Formula	Case	Functional	Remark	Result
Sc at the Σ7(321)[-111] symmetric tilt GB in bcc Mo	areal solute density 1.08 atoms/nm²	PBEsol	the same calculation in r2SCAN missed its lab check	segregation energy from its most stable site in bulk Mo (negative if bound) (most stable site) -0.69 eV
N diffusion along the coincidence interface of Mo(110) with Ti-terminated TiN(111)	14:13 coincidence cell, rotation angle 0.8°, TiN strained by 0.2% and -2.7%	r2SCAN	this method missed its lab check; an idealized interface	segregation energy from its most stable site in bulk Mo (negative if bound) -2.86 eV